Simulation summary

- luzonite Ga3AlAs4 [P-43m], +2.4% biaxial strain in the (001) plane: mBJ CBM effective mass 0.10 m0
- MgSe [P63mc], +1.2% shear strain between [11-20] and [1-100]: SCAN CBM effective mass 0.21 m0